According to DFT-r2SCAN, MgZr3P4 (Pm-3m, No. 221) has a volume of 18.7 Å3/atom.

According to r2SCAN+rVV10, BaPr3Cu4 (P-6m2) has a volume of 27.5 Å3/atom.

At the DFT-r2SCAN level, BeAs2 (C2/c, No. 15) shows a volume of 18.9 Å3/atom.

According to r2SCAN+rVV10, Li3Cu3SeS2 (Cmcm) has a volume of 15.2 Å3/atom.

At the DFT-r2SCAN level, RaNd2BeO5 (I4/mcm, No. 140) shows a volume of 13.8 Å3/atom.

At the DFT-r2SCAN level, TbPoF (P213, No. 198) shows a volume of 23.4 Å3/atom.

According to r2SCAN+D4, Lu2GeI2 (R-3m, No. 166) has a volume of 31.2 Å3/atom.

According to DFT-r2SCAN, MgCo2 (Fd-3m, No. 227) has a volume of 13.2 Å3/atom.

According to rev-vdW-DF2, Pd2TeSe2 (R-3m, No. 166) has a volume of 21.0 Å3/atom.

At the DFT-r2SCAN level, K2Pd (I4/mmm) shows a volume of 32.5 Å3/atom.

According to DFT-HSE06, SrCdSn2O6 (R-3) has a volume of 13.8 Å3/atom.

According to DFT-r2SCAN, Bi4Ta6Nb14O13 (P4/mmm, No. 123) has a volume of 15.1 Å3/atom.

According to DFT-r2SCAN, K2SiS4 (C2/m, No. 12) has a volume of 26.8 Å3/atom.

At the r2SCAN+rVV10 level, ScAl3(BO3)4 (R32) shows a volume of 8.7 Å3/atom.

At the r2SCAN+rVV10 level, CaY2Bi2Te3 (P4/nmm, No. 129) shows a volume of 30.1 Å3/atom.

At the DFT-r2SCAN level, Zr4BN (Imma, No. 74) shows a volume of 17.6 Å3/atom.

According to DFT-r2SCAN, LaNb2B6 (Cmmm, No. 65) has a volume of 11.7 Å3/atom.

According to r2SCAN+rVV10, LuBe2(BO3)2(OH) (C2) has a volume of 9.7 Å3/atom.

According to DFT-PBEsol, Ta13Nb2 (P42/mnm, No. 136) has a volume of 18.1 Å3/atom.

According to r2SCAN+rVV10, BiInTe2 (R-3m, No. 166) has a volume of 32.8 Å3/atom.

At the r2SCAN+U level, FeAlV2O8 (P-1, No. 2) shows a volume of 11.2 Å3/atom.

At the DFT-r2SCAN level, MnFeCo2 (Fm-3m) shows a volume of 11.5 Å3/atom.

At the DFT-r2SCAN level, Ti4B2C2O (P-3m1, No. 164) shows a volume of 9.6 Å3/atom.

According to r2SCANh, Ca6La6ScGa12Hf6SbO48 (R-3, No. 148) has a volume of 13.1 Å3/atom.